First-principles data

The (10-10) surface of Sr3Mg2Cu2P4 (space group P-3m1) (ending in half a plane of Sr over MgCuP2, from the bulk band edges) was studied in r²SCAN (remark: The ionisation energy lies outside the usual range, so it may be wrong), where its ionization energy equals 1.75 eV.

Within HSE, a Ge1 Hf3 O8(101) slab (space group I4̄2m) (outermost layer O, subsurface Hf, from the bulk band edges) is found to have an ionization energy of 7.63 eV.

Within HSE, the (110) surface of Tl2CdSnTe4 (space group I-42m) (ending in half a plane of Tl over Te, from the bulk band edges) is found to have an ionization energy of 4.40 eV.

a Ge7 Si25(023̄) slab (space group P1) (outermost layer Ge₅Si₁₁, subsurface Ge₂Si₁₄, from the bulk band edges) was studied in HSE, where its ionization energy equals 5.17 eV.

Within r²SCAN, the (101) surface of Ba2AgTeO6 (space group I4/m) (ending in Ag over O, from the bulk band edges) is found to have an ionization energy of 4.19 eV.

Within r²SCAN, the (11-1) surface of Cu2ZnSnSeS3 (space group P1) (ending in S over CuZn, from the bulk band edges) is found to have an ionization energy of 5.62 eV.

an As2 Ba1 Sr1 Zn1(010) slab (space group Cmc2₁) (outermost layer Ba, subsurface As, from the bulk band edges) was studied in HSE, where its ionization energy equals 2.66 eV.

The (001) surface of YAgSn2Se4 (space group P2/m) (ending in half a plane of Sn over 2 Se, from the bulk band edges) was studied in r2SCAN+rVV10, where its ionization energy equals 3.87 eV.

a Mn2 O14 P4 Si1(100) slab (space group C2/c) (outermost layer Mn, subsurface O, from the bulk band edges) was studied in r2SCAN+U, where its ionization energy equals 5.92 eV.

Within HSE, a Cu1 Ga1 Se1 Te1(110) slab (space group Cc) (outermost layer Cu, subsurface Te, from the bulk band edges) is found to have an ionization energy of 5.33 eV.

a Cu1 Ga1 S1 Se1(111̄) slab (space group Cc) (outermost layer Se, subsurface Ga, Se and Ga, from the bulk band edges) was studied in HSE, where its ionization energy equals 5.69 eV.

Within r²SCAN, a Na3 Nb1 S4(010) slab (space group Fdd2) (outermost layer S, subsurface NaS₃, from the bulk band edges) is found to have an ionization energy of 6.53 eV.

Within r²SCAN, a C40 moly disilicide(101̄1) slab (outermost layer half a layer of Si, subsurface Si, from the bulk band edges) is found to have an ionization energy of 4.37 eV.

an O16 Sr2 Zr7(011̄2) slab (space group R3̄) (outermost layer O, subsurface O, O, Zr and Sr, from the bulk band edges) was studied in r²SCAN, where its ionization energy equals 7.17 eV.

a Cd1 Cl5 Cs3(100) slab (space group I4/mcm) (outermost layer CsCl₂, subsurface CsCdCl, from the bulk band edges) was studied in HSE, where its ionization energy equals 6.63 eV.

a monoclinic dysprosium sesquioxide(100) slab (space group C2/m) (outermost layer O, subsurface Dy, from the bulk band edges) was studied in r²SCAN (remark: 4f levels left out), where its ionization energy equals 5.61 eV.

The (010) surface of NaNiF3 (space group Pnma) (ending in F over Ni, from the bulk band edges) was studied in HSE, where its ionization energy equals 7.87 eV.

Within r²SCAN, an Al1 Be1 Na3 O8 Si2(001) slab (space group P2₁2₁2) (outermost layer BeO₂, subsurface 2 Na, from the bulk band edges) is found to have an ionization energy of 6.18 eV.

Within HSE, a Cu4 Mo5 O17(11̄0) slab (space group P1̄) (outermost layer O, subsurface Cu, O and 2 O, from the bulk band edges) is found to have an ionization energy of 6.43 eV.

Within HSE, a titanium(IV) carbonate(001) slab (space group P2₁/c) (outermost layer half a layer of O, subsurface C, from the bulk band edges) is found to have an ionization energy of 8.76 eV.

Within r²SCAN, a Hf1 Nb1 O4(110) slab (space group I4₁md) (outermost layer 2 O, subsurface HfNb, from the bulk band edges) is found to have an ionization energy of 4.40 eV.

Within r²SCAN, a Cu1 La3 S7 Si1(101̄0) slab (space group P6₃) (outermost layer S, subsurface S and La, from the bulk band edges) is found to have an ionization energy of 5.59 eV.

a Co1 Mn1 O12 V4(011̄) slab (space group P1) (outermost layer 2 O, subsurface MnV₂O₂, from the bulk band edges) was studied in r2SCAN+U, where its ionization energy equals 7.51 eV.

Within r²SCAN, a La1 O1 P1 Zn1(101) slab (space group P4/nmm) (outermost layer P, subsurface ZnO, from the bulk band edges) is found to have an ionization energy of 4.73 eV.

The (001) surface of Sr2InIrO6 (space group P21/c) (ending in 2 O over InIr, from the bulk band edges) was studied in r²SCAN, where its ionization energy equals 4.59 eV.

Within r2SCAN+U, a Ba6 Ni5 O15(112̄0) slab (space group R32) (outermost layer 3 Ba, subsurface 3 O, from the bulk band edges) is found to have an ionization energy of 3.67 eV.

The (112) surface of scheelite-type SrMoO4 (space group I41/a) (ending in O over O, from the bulk band edges) was studied in HSE, where its ionization energy equals 8.33 eV.

Within HSE, a rutile tin(IV) oxide(110) slab (space group P4₂/mnm) (outermost layer O, subsurface Sn₂O₂, from the bulk band edges) is found to have an ionization energy of 9.19 eV. Measurements on SnO2 (P42/mnm) find an ionisation energy of 8.6 eV.

a gamma-barium metaphosphate(101̄) slab (outermost layer 2 O, subsurface O, from the bulk band edges) was studied in HSE, where its ionization energy equals 8.54 eV.

Within r2SCAN+U, the (10-14) surface of MnSn(BO3)2 (space group R-3) (ending in O over O and MnSnB2O2, from the bulk band edges) is found to have an ionization energy of 6.76 eV.

Within HSE, a Cu1 K1 Nd2 S4(130) slab (space group Cmcm) (outermost layer half a layer of Cu, subsurface K, from the bulk band edges) (remark: 4f levels left out) is found to have an ionization energy of 4.89 eV.

Within r²SCAN, an ordered Ge₀.₅Si₀.₅S₂(101) slab (space group I4̄) (outermost layer half a layer of S, subsurface S and Ge, from the bulk band edges) is found to have an ionization energy of 6.79 eV.